Computed values

V-doped Si3Ge (P-4m2, 6.25% of Ge sites substituted, 7.5×10²⁰ cm⁻³), atomically ordered alloy, neutral dopants on a regular lattice, r2SCAN cell of the dopant-free crystal, SOC off by LAK on r²SCAN geometries (remark: not checked against measurements) => first moment of the minority-spin V d-derived conduction-band level, measured from the VBM 1.66 eV, bottom of the minority-spin V d level in the conduction band above the valence band edge 0.86 eV, top of the minority-spin V d level in the conduction band above the valence band edge 2.73 eV, minority-spin V d-level occupancy in the CB 0.0 %, minority-spin V d conduction-band level weight on V 53 %